Within ωB97M-V//r2SCAN+rVV10, SiH₃(NiPr₂) on fluorinated m-HfO₂(001) (7.6 bridging F/nm²) (coverage 0.95 per nm², intact) (remark: not checked against measurements; one of several forms of this termination; the surface is metastable, as it has a lower form) is found to have a binding energy to the surface (negative if bound) of -1.02 eV. Within HSE06-D3//r2SCAN+rVV10, WCl₆ on clean monoclinic ZrO₂(1̄11) (coverage 0.75 per nm², intact) (remark: not checked against measurements; at best metastable, as a reacted form is lower in r2SCAN+rVV10; a bond of the surface opens) is found to have a binding energy to the surface (negative if bound) of -2.31 eV. Within r2SCAN+rVV10//rev-vdW-DF2, cymene adsorbed on Ru(0001) (cymene: p-cymene) (remark: the same calculation in rev-vdW-DF2 missed its lab check) is found to have a ΔE_ads (negative for stable adsorption) of -3.25 eV and a reaction energy of formation from gaseous CH₄ and gaseous H₂ of 6.60 eV. EtSH adsorbed on Ge(100)-(2×1), with one H on each dimer atom (coverage 0.78 per nm², intact) was studied in HSE06-D3//r2SCAN+rVV10 (remark: not checked against measurements), where its binding energy to the surface (negative if bound) equals -0.40 eV. aniline adsorbed on Si(111), with one H on each top Si atom (coverage 0.87 per nm², intact) was studied in RPBE-D3//r2SCAN+rVV10 (remark: not checked against measurements), where its binding energy to the surface (negative if bound) equals -0.41 eV. GaEt3 adsorbed on Mo(110), with half a layer of O in threefold hollows (2×1) (coverage 0.89 per nm², intact) was studied in rev-vdW-DF2 (remark: not checked against measurements; at best metastable, as a reacted form is lower in r2SCAN+rVV10), where its binding energy to the surface (negative if bound) equals -1.06 eV. AsH₃ adsorbed on the hydroxylated (0001) surface of α-Al₂O₃, with 15.3 bridging OH groups per nm² (coverage 0.73 per nm², intact) was studied in ωB97M-V//r2SCAN+rVV10 (remark: not checked against measurements), where its binding energy to the surface (negative if bound) equals -0.34 eV. Within rev-vdW-DF2, AlHMe2 adsorbed on bare C54-TiSi2(001) (coverage 0.64 per nm², intact) (remark: not checked against measurements; the thin slab distorts; counts from the monomer, though the vapour can be largely dimers; the surface is metastable, as it has a lower form; at best metastable, as a reacted form is lower in r2SCAN+rVV10) is found to have a binding energy to the surface (negative if bound) of -2.03 eV. HNEtMe adsorbed on a free monolayer of MoS2 (coverage 0.72 per nm², intact) was studied in rev-vdW-DF2//r2SCAN+rVV10 (remark: not checked against measurements), where its binding energy to the surface (negative if bound) equals -0.40 eV. Mo(CO)6 adsorbed on dried amorphous SiO2, with strained, exposed Si and 1.4 free OH per nm² (coverage 0.69 per nm², intact) was studied in RPBE-D3//r2SCAN+rVV10 (remark: the same calculation in r2SCAN+rVV10 missed its lab check; one small patch, and a learned potential made the glass; the surface is metastable, as it has a lower form), where its binding energy to the surface (negative if bound) equals -0.57 eV. Within RPBE-D3//r2SCAN+rVV10, GeH₄ adsorbed on the (0001) face of β-Si₃N₄ carrying 6.0 × 10¹⁴ cm⁻² OH and 6.0 × 10¹⁴ cm⁻² NH (coverage 0.67 per nm², intact) (remark: not checked against measurements; the surface is metastable, as it has a lower form) is found to have a binding energy to the surface (negative if bound) of -0.26 eV. CH₃ on the mixed cobalt/silicon-terminated CoSi₂ (110) surface was studied in rev-vdW-DF2 (remark: this method missed its lab check), where its ΔE_ads (negative for stable adsorption) equals -2.29 eV and its reaction energy of formation from gaseous CH₄ and gaseous H₂ equals 0.17 eV. Within rev-vdW-DF2//r2SCAN+rVV10, CO adsorbed on Si0.5Ge0.5(100), with OH on each dimer's Si and H on its Ge, on alternate sides of the row (coverage 0.82 per nm², intact) (remark: not checked against measurements; one random arrangement of the alloy; at best metastable, as a reacted form is lower in r2SCAN+rVV10) is found to have a binding energy to the surface (negative if bound) of -0.22 eV. ClF3 adsorbed on chlorinated rutile TiO2(110), with 2.6 terminal Cl and 2.6 bridging Cl per nm² (coverage 0.87 per nm², intact) was studied in r2SCAN+rVV10 in VASP (remark: not checked against measurements; depends on the slab's thickness; at best metastable, as a reacted form is lower in r2SCAN+rVV10), where its binding energy to the surface (negative if bound) equals -1.16 eV. MoBr₃ adsorbed on the Si-terminated (112) surface of tetragonal MoSi₂ was studied in rev-vdW-DF2 (remark: this method missed its lab check), where its ΔE_ads (negative for stable adsorption) equals -5.16 eV and its formation energy referenced to solid Mo and gas-phase HBr and H₂ equals -4.28 eV. SiHMe3 adsorbed on Ir(111), with a quarter layer of O in fcc hollows (2×2) (coverage 0.98 per nm², intact) was studied in r2SCAN+rVV10 (remark: not checked against measurements; at best metastable, as a reacted form is lower in r2SCAN+rVV10), where its binding energy to the surface (negative if bound) equals -1.48 eV. Within r2SCAN+rVV10, the CO/Cu₂O(111) adsorption system with a bare substrate (coverage 0.81 per nm², intact) (remark: distant slab atoms move, so it may depend on the cell's size; the surface is metastable, as it has a lower form) is found to have a binding energy to the surface (negative if bound) of -1.59 eV. NH₃ adsorbed on the Rh(111) surface precovered with 6.0 × 10^14 NH/cm² (1.01 nm² cell) was studied in rev-vdW-DF2 (remark: this method missed its lab check on clean surfaces), where its ΔE_ads (negative for stable adsorption) equals -0.69 eV and its change in E_ads with respect to the pristine surface (positive = less strongly bound) equals 0.45 eV. GaN(0001) with three Cl for every four top Ga atoms and adsorbed H₂O (coverage 0.95 per nm², intact) was studied in HSE06-D3//r2SCAN+rVV10 (remark: not checked against measurements; distant slab atoms move, so it may depend on the cell's size; the slab has an unscreened polarization field), where its binding energy to the surface (negative if bound) equals -1.01 eV. SiH₃CH₃ adsorbed on the W (110) facet was studied in r2SCAN+rVV10//rev-vdW-DF2 (remark: the same calculation in rev-vdW-DF2 missed its lab check), where its ΔE_ads (negative for stable adsorption) equals -3.32 eV and its energy of formation from CH₄(g), SiH₄(g) and H₂(g) equals -3.07 eV. Within rev-vdW-DF2, SiF₄ on the bare platinum (111) surface (coverage 0.94 per nm², intact) (remark: the same calculation in r2SCAN+rVV10 missed its lab check) is found to have a binding energy to the surface (negative if bound) of -0.22 eV. (benzene)(1,3-cyclohexadiene)ruthenium adsorbed on bare Co(0001) (coverage 1.19 per nm², intact) was studied in rev-vdW-DF2 (remark: the same calculation in r2SCAN+rVV10 missed its lab check; partly dissociated, with a bond stretched by over 18%), where its binding energy to the surface (negative if bound) equals -1.08 eV. SiH₃F on the mixed nickel/silicon-terminated NiSi (111) surface was studied in rev-vdW-DF2 (remark: this method missed its lab check), where its ΔE_ads (negative for stable adsorption) equals -0.31 eV and its energy of formation from HF(g), SiH₄(g) and H₂(g) equals -1.41 eV. Within ωB97M-V//r2SCAN+rVV10, PH₃ on fluorinated wurtzite ZnO(101̄0) with 11.9 F/nm² (coverage 0.75 per nm², intact) (remark: not checked against measurements; the surface is metastable, as it has a lower form; a bond of the surface opens) is found to have a binding energy to the surface (negative if bound) of -0.77 eV.